Within vdW-DF2, CSe2 in P4_2/mnm, #136 (3 GPa, relaxed from the P41212 structure) (remark: doubtful: it includes the strain energy of another functional's geometry) is found to have a relative enthalpy ΔH vs. the P42/mnm polymorph of 2.45 meV/atom.